Calculated properties

At the DFT-PBEsol level, MnCu<sub>2</sub>TeO<sub>6</sub> (space group R3, No. 146) (+1.5% biaxial (0001) strain at constant perpendicular cell length) (remark: doubtful: the result may have an error that comes from the set-up or the analysis) shows a shortest distance from Mn to its first shell of neighbours of 1.919 Å.